Calculated properties

hybrid DFT (HSE06) gives the (110) surface plane of Hf4ZrC2N3 in I4mm (film thickness 4.6 Å) an electronic density of states near the Fermi level (within about 0.2 eV) of 0.321 states/eV per atom.
r2SCAN+rVV10 gives the (10-10) surface plane of Sc4PtNi2Au in R-3m (film thickness 3.9 Å) a calculated E_gap of 0.00 eV.